Computed values

Within harmonic transition-state theory on RPBE//rev-vdW-DF2, conversion of the ring species cyclo[C(CHCH2)CH(O)CHCHCHCH]* to cyclo[C(CHCH)CH(O)CHCHCHCH]* with release of H* onto Ru(10-15) is found to have a log10 of the rate constant of the forward reaction in s⁻¹ at 200 °C of 2.4, a log10 of the rate constant of the forward reaction in s⁻¹ at 300 °C of 4.2, a log10 of the rate constant of the forward reaction in s⁻¹ at 400 °C of 5.5 and a log10(k_rev/s⁻¹) at 300 °C, per site at unit coverages of 5.3.
Within optB86b-vdW on r2SCAN geometries, Mn in solid solution in ditantalum nitride (Ta2N) (space group P-31m) (rich limits set by the pure elements or spontaneous vacancies, ignoring other compounds) (remark: the same calculation in r2SCAN missed its lab check) is found to have a Ta-rich equilibrium activation enthalpy of diffusion via V_Ta, with its most stable site as the zero of energy of 5.40 eV and an activation energy for Ta-vacancy-mediated diffusion at equilibrium under N-rich conditions, referenced to the most stable site of 3.85 eV.